We ran hybrid DFT (HSE06) on Ac2NiMnO6 (C2/m) and found that its theoretical band gap is 2.4 eV.